First-principles data

We ran MS1 on SrAg$_{4}$ (I4/mmm, no. 139) and found that its density of states within about 0.4 eV of the Fermi level is 0.345 states/eV per atom.
We ran HSE on CoNi$_{5}$In$_{2}$ (I4/mmm, no. 139) and found that its density of states within about 0.4 eV of the Fermi level is 0.354 states/eV per atom, its spin polarisation near the Fermi level is -23.42 % and its largest spin moment on one atom is 2.011 μB.
When Si$_{Pt}$ in Cu3Au-type MnPt$_{3}$ (substituted fraction x = 1/24) is calculated with HSE (remark: doubtful), the density of states within about 0.4 eV of the Fermi level is 0.426 states/eV per atom.
When Sc$_{2}$Co$_{3}$Ga (R-3m, no. 166) is calculated with r²SCAN (remark: doubtful: a missing or small moment may come from starting with too little spin, or none), the density of states within about 0.4 eV of the Fermi level is 1.205 states/eV per atom.
When neutral V$_{As}$ in Y$_{3}$AsTe$_{2}$ (P-3m1, no. 164) (54 atoms per supercell) is calculated with GGA-PBEsol, the density of states within about 0.4 eV of the Fermi level is 0.483 states/eV per atom.
When Pd$_{Pt}$ (site 2 of 3) in RhPt$_{3}$Zn$_{4}$ (P4/mmm, no. 123) (16.7% Pd substitution) is calculated with HISS, the density of states within about 0.4 eV of the Fermi level is 0.141 states/eV per atom.
When neutral V$_{Ti}$ (site 2 of 3) in Ti$_{3}$Ta$_{4}$SiC$_{4}$ (P3m1, no. 156) (48 atoms per supercell) is calculated with optPBE-vdW, the density of states within about 0.4 eV of the Fermi level is 0.490 states/eV per atom.
When neutral V$_{Au}$ (site 2 of 2) in PdAu$_{2}$In (I-4m2, no. 119) (32 atoms per supercell) is calculated with GGA-PBEsol, the density of states within about 0.4 eV of the Fermi level is 0.347 states/eV per atom.
We ran r2SCAN+rVV10 on a neutral Ni-on-Sn antisite in ScPtNiSn (F-43m) (32-atom cell) and found that its density of states within about 0.4 eV of the Fermi level is 0.587 states/eV per atom.
When Ag$_{3}$Zn$_{3}$Al$_{2}$ (C2/m, no. 12) is calculated with LDA, the density of states within about 0.4 eV of the Fermi level is 0.248 states/eV per atom.
When Cu$_{In}$ in Pd$_{3}$In (Pm-3m, no. 221) (25% Cu substitution) is calculated with vdW-DF-C09, the density of states within about 0.4 eV of the Fermi level is 0.863 states/eV per atom.
We ran MS2 on Ti2CrAg (P4/mmm) and found that its density of states within about 0.4 eV of the Fermi level is 0.885 states/eV per atom.
When CoCrFeO$_{4}$ (Imma, no. 74) is calculated with BEEF-vdW (remark: not the ground state), the density of states within about 0.4 eV of the Fermi level is 0.908 states/eV per atom, the spin polarisation near the Fermi level is -21.01 % and the largest spin moment on one atom is 3.733 μB.
We ran GGA-PBEsol on In$_{Au}$ (site 2 of 5) in Au$_{12}$Ag$_{3}$Al (P4/mmm, no. 123) (substituted fraction x = 1/24) and found that its density of states within about 0.4 eV of the Fermi level is 0.288 states/eV per atom.
We ran GGA-PBEsol on C15 LuRh$_{2}$ and found that its density of states within about 0.4 eV of the Fermi level is 0.719 states/eV per atom.
When Zr4ZnGa (P4/mcc) is calculated with GGA-PBEsol, the density of states within about 0.4 eV of the Fermi level is 1.094 states/eV per atom.